Simulation summary

PBE run on NiPdSi2 in Pmn2_1, +3% uniaxial strain parallel to [001] finished: volume = 13.9 Å³ per atom